We ran LDA on a slab model of the (100) surface of VO2 (≈11 Å thick, O → S substitution at the outermost O sites) and found that its density of states within about 0.2 eV of the Fermi level is 0.711 states/eV per atom, its spin polarisation near the Fermi level is 8.04 % and its largest spin moment on one atom is 0.853 μB.
We ran GGA-PBE on the (100) surface of Li3In (I4/mmm) (6.3 Å film) and found that its density of states within about 0.2 eV of the Fermi level is 0.475 states/eV per atom.
When the (111) L12 MnPt3 surface (slab thickness = 8.9 Å) is calculated with PW91 (remark: doubtful), the density of states within about 0.2 eV of the Fermi level is 0.918 states/eV per atom.
We ran GGA-PBE on the (100) VNbO4 surface (I-4m2) (slab thickness = 7.8 Å) and found that its density of states within about 0.2 eV of the Fermi level is 0.442 states/eV per atom, its spin polarisation near the Fermi level is 94.18 % and its largest spin moment on one atom is 1.827 μB.
We ran r²SCAN on an ultrathin sheet of Cr2SbBr2I (Pmm2) (1-layer) (remark: doubtful) and found that its density of states within about 0.2 eV of the Fermi level is 0.426 states/eV per atom.
We ran rev-vdW-DF2 on an ultrathin sheet of Ge2MnTe4 (R3m) (thickness of 2 layers) and found that its density of states within about 0.2 eV of the Fermi level is 0.474 states/eV per atom, its spin polarisation near the Fermi level is 10.68 % and its largest spin moment on one atom is 3.243 μB.
We ran GGA-PBE on the (101) surface of YB2C2 (P4/mbm) (7.3 Å film) and found that its density of states within about 0.2 eV of the Fermi level is 0.255 states/eV per atom.
When an ultrathin sheet of BeSiCTe (R3m) (1-layer) is calculated with LDA, the density of states within about 0.2 eV of the Fermi level is 0.194 states/eV per atom.
We ran GGA-PBE on the (11-20) delta′-NbN surface (slab thickness = 6.0 Å) and found that its density of states within about 0.2 eV of the Fermi level is 0.677 states/eV per atom.
We ran GGA-PBEsol on the (110) Heusler Co2FeGe surface (slab thickness = 8.0 Å) and found that its density of states within about 0.2 eV of the Fermi level is 0.589 states/eV per atom, its spin polarisation near the Fermi level is -23.24 % and its largest spin moment on one atom is 2.893 μB.
We ran GGA-PBE on the (100) NiSi surface (Pmmn) (slab thickness = 10.4 Å) and found that its density of states within about 0.2 eV of the Fermi level is 0.355 states/eV per atom.
We ran r²SCAN on WReSe4 (Cm) and found that its density of states within about 0.2 eV of the Fermi level is 0.368 states/eV per atom.
We ran r2SCAN+rVV10 on the (010) Ta2VC3 surface (C2/c) (slab thickness = 9.3 Å) and found that its density of states within about 0.2 eV of the Fermi level is 0.384 states/eV per atom.
When an ultrathin sheet of NbHfSe2Te2 (P2/m) (thickness of 2 layers) is calculated with rev-vdW-DF2, the density of states within about 0.2 eV of the Fermi level is 0.563 states/eV per atom.
We ran r²SCAN on the (101) YCo2B2 surface (I4/mmm) (slab thickness = 6.6 Å) and found that its density of states within about 0.2 eV of the Fermi level is 0.413 states/eV per atom.
We ran r²SCAN on the (010) AuCu3Sn4 surface (C2/m) (slab thickness = 8.4 Å) and found that its density of states within about 0.2 eV of the Fermi level is 0.429 states/eV per atom.